{"formula": "the gas-phase dissociative electron attachment e⁻ + C2F3I → CFI + CF2⁻", "case": "parent molecule: trifluoroiodoethylene", "xc": "ωB97M-V//ωB97X-D3(BJ)", "remark": "not checked against measurements", "reaction threshold energy from thermochemistry at 0 K [eV]": 3.54}